Within HSE06, C7H17NO7S (space group P-1, #2) is found to have a calculated least direct gap of 7.23 eV and a calculated band gap with spin-orbit coupling of 7.22 eV.
AsNiO6Sr2 (space group Fm-3m, #225) was studied in r²SCAN+U, where its magnetisation equals 0.30 T and its spin polarisation at Fermi level equals -100 %.
Within r2SCAN, intermetallic CeNiZn2 (space group Cmcm, #63) is found to have a plasma frequency of 1.58 eV, a rms Fermi velocity of 1.35 ×10⁵ m/s, a resistivity times mean free path of 33.0 ×10⁻¹⁶ Ω m², a lowest plasma frequency of 1.43 eV, a highest plasma frequency of 1.71 eV and a resistivity times mean free path along best axis of 28.9 ×10⁻¹⁶ Ω m².
BaVF5 (space group P212121) was studied in r²SCAN+U, where its electron density of states mass equals 23 m_e, its effective density of conduction states at 300 K equals 2.7e+21 per cm³, its distance to the next conduction band of its spin equals 0.00 eV, its hole density of states mass equals 31 m_e, its effective density of valence states at 300 K equals 4.4e+21 per cm³ and its distance to the next valence band of its spin equals 0.00 eV.
Within r2SCAN, the lanthanum silver aluminum silicide LaAgAl2Si (space group I4mm, #107) is found to have an elastic constant (C11) of 122 GPa, an elastic constant (C12) of 73.2 GPa, an elastic constant (C13) of 64.6 GPa, an elastic constant (C33) of 146 GPa, an elastic constant (C44) of 67.0 GPa and an elastic constant (C66) of 41.1 GPa.
the sodium yttrium copper antimonide NaYCu2Sb2 (space group P-3m1, #164) was studied in r2SCAN, where its states at Fermi level with spin-orbit coupling equals 0.14 per eV per atom.
Within r2SCAN, Ba3C2N4 (space group Immm, #71) is found to have an elastic constant (C11) of 79.5 GPa, an elastic constant (C12) of 33.4 GPa, an elastic constant (C13) of 18.3 GPa, an elastic constant (C22) of 73.2 GPa, an elastic constant (C23) of 21.5 GPa and an elastic constant (C33) of 84.1 GPa.
Within r2SCAN, LiNbO24P6Ti3 (space group R3, #146) is found to have an electrons per atom (filled shells, Ti 3d) of 1.9, a band centre from the valence band top (filled shells, Ti 3d) of -3.90 eV, an electrons per atom (filled shells, Nb 4d) of 2.5, a band centre from the valence band top (filled shells, Nb 4d) of -4.78 eV, an electrons per atom (filled shells, P 3p) of 1.0 and a band centre from the valence band top (filled shells, P 3p) of -5.18 eV.
Within r²SCAN+rVV10, BHg2RbSe4 (space group I222, #23) is found to have an electron mass (along a) of 0.11 m_e, an electron mass (along b) of 0.22 m_e and an electron mass (along c) of 0.24 m_e.
the barium calcium indium phosphide Ba2CaIn2P4 (space group C2/m, #12) was studied in r²SCAN+rVV10, where its elastic constant (C44) equals 20.2 GPa, its elastic constant (C55) equals 24.0 GPa, its elastic constant (C66) equals 32.8 GPa, its elastic constant (C15) equals -2.0 GPa, its elastic constant (C25) equals -1.0 GPa and its elastic constant (C35) equals 4.3 GPa.
Within r²SCAN+SOC, Ag2CdSSe3Si (space group Cm, #8) is found to have a valence spin splitting of 25 meV, a valence spin splitting coefficient α of 0.16 eV Å, a conduction spin splitting of 1 meV and a conduction spin splitting coefficient α of 0.13 eV Å.
SrAg3Ga9 (space group C2/m) was studied in r2SCAN, where its permittivity at 633 nm (ε1) equals -25 and its permittivity at 633 nm (ε2) equals 27.
C12H8AgF3N2O4S (space group P-1, #2) was studied in r²SCAN+rVV10, where its mean Bader basin volume (Ag) equals 20.6 Å³, its mean Bader basin volume (C) equals 9.3 Å³, its mean Bader basin volume (O) equals 17.3 Å³, its mean Bader basin volume (N) equals 13.0 Å³, its mean Bader basin volume (H) equals 5.9 Å³ and its mean Bader basin volume (S) equals 4.8 Å³.
Within r2SCAN, Hf3Zn4Ga2 (space group C2/m) is found to have a unscreened plasma energy of free electrons of 4.14 eV, a least unscreened plasma energy over polarisations of 3.44 eV, a lowest plasmon of 15.90 eV, a sunlight absorbed by an opaque piece of 49 %, a daylight through a 10 nm film of 26 % and a width of hyperbolic range of 0.00 eV.
TlLaMgTe3 (space group Cmcm) was studied in r²SCAN+rVV10, where its calculated least direct gap with spin-orbit coupling equals 1.89 eV.
Within r²SCAN+rVV10, the niobium telluride Nb7Te12 (space group C2/m, #12) is found to have a log moment slope with log volume of 2.25 and a hydrostatic bulk modulus of 45.9 GPa.